DFT results

With r2SCAN, we obtain for F-doped Σ13 (431)[-111] symmetric tilt grain boundary in bcc Mo (1.01 nm² per solute atom) (remark: this method missed its lab check) a segregation energy at the most stable site, relative to a substitutional site in bulk Mo (negative = favorable segregation) of -2.42 eV. Calculations on an O atom (bonded to 2 Ga and 1 Zn; 2.98 Å from the defect) at an O vacancy (charge +2; the missing O was bonded to 1 In and 3 Zn; nearest metals Zn at 2.1 Å, In at 2.2 Å, Zn at 2.7 Å, Zn at 2.8 Å and Ga at 3.3 Å) in amorphous InGaZnO4 of low density (5.53 g/cm³) with LAK on r2SCAN geometries (remark: such values missed their lab check; a learned potential made the glass; the sign means little, as η is near 1) yield a ¹⁷O quadrupolar coupling constant C_Q of 3.48 MHz. Calculations on an O atom (bonded to O and Si of the surface) of adsorbed atomic O on SiO2(101) (α-cristobalite, 4.9 F nm⁻²) (θ = 0.61 nm⁻²) with r2SCAN on r2SCAN+rVV10 geometries (remark: a bond of the surface opens; less sure, as electrons probably drifted into a level that the hole pulls down) yield a Bader charge on core-ionised O, counting the hole's positive charge of -0.44 e and a gain in QTAIM electron population of the adsorbate due to the core hole (exaggerates the charge transfer) of 0.64. With r2SCAN+rVV10, we obtain for a free-standing (-101) film of 8 cation layers cut from monoclinic (P21/c) HfO2 (with 1 NH3 taken up on each face per 35 Å² cell) (remark: not checked against measurements; sensitive to the arrangement of H; the k-mesh can miss a band edge) an IE (higher-E_vac face) of 5.39 eV, an ionization potential (IP) at the face with the lower vacuum level of 4.60 eV, an electron affinity χ on the side with the higher vacuum level of 2.03 eV, an electron affinity relative to the lower of the film's two vacuum levels of 1.24 eV and a theoretical Eg (counting any surface states) of 3.4 eV. Calculations on MeSH adsorbed on Ru(0001), with a quarter layer of O in hcp hollows (2×2) (not dissociated, surface concentration 0.99E14 cm-2) with RPBE (remark: not checked against measurements) yield an adsorbate binding energy Eb (more negative = stronger binding) of -0.68 eV.